crystal, symmetry, experiment, method, G-modulus [GPa], Young's modulus [GPa]
X2-Y2SiO5, C2/c, "shear modulus = 47 GPa (X2, ceramic), Young's modulus = 123 GPa (X2, ceramic)", DFT-r2SCAN, 63, 155
Pb3Zn3W2O12, Ia-3d, -, r2SCAN+U, 50, 133
YSi3O, P-3m1, -, DFT-r2SCAN, 64, 158
SnWO4, P21/c, -, DFT-r2SCAN, 22, 57
Hf3GeO8, P-43m, -, DFT-r2SCAN, 99, 263
ordered CuMgHg1.5Cd0.5GaTe5, C2, -, r2SCAN+rVV10, 17, 46
WAlGe, P3212, -, DFT-PBEsol, 123, 302
PtAsSe, P2_13, -, r2SCAN+rVV10, 47, 125
BiYTe3, R-3m, -, r2SCAN+rVV10, 16, 41
Al2Zn2CaGe2, P-3m1, -, DFT-r2SCAN, 46, 111
AlDyO3, P6_3/mmc, -, DFT-r2SCAN, 91, 235
Li2CaNb4O8, P2/m, -, DFT-r2SCAN, 107, 265
Cu4Au3, Immm, -, DFT-r2SCAN, 39, 108
Be4MgSe5, I-4, -, DFT-r2SCAN, 43, 107
TiNiCu2O4, P2/c, -, r2SCAN+U, 51, 137
Ta7Sb, F4132, -, DFT-r2SCAN, 80, 211
Mg9ScN2, R3m, -, DFT-PBEsol, 32, 81
TaZnO3, P-1, -, DFT-r2SCAN, 48, 132
Ba6Mn5O15, R32, -, r2SCAN+U, 50, 130
Nb2V3Ge, P63/mmc, -, DFT-r2SCAN, 68, 183
MnLi2F6, R3, -, r2SCAN+U, 24, 60
CdTlO2, P4/mmm, -, DFT-r2SCAN, 36, 99
MoNi3O6, R3, -, r2SCAN+U, 73, 191
LaAgSn2P4S12, P1, -, DFT-r2SCAN, 14, 35